Calculated properties

[HSE06] GePS in Pnma: calculated band gap = 1.6 eV
[DD-RSH-CAM with spin-orbit coupling] Al₂Ti₂SnGeSiO₁₃ in P3: calculated band gap = 6.6 eV
[r²SCANh] NaNbO3 in R-3c: calculated band gap = 5.4 eV [expt.: NaNbO3 (Pbcm): band gap = 3.26 eV]
[r2SCAN] InO in I4/mmm: calculated band gap = 1.1 eV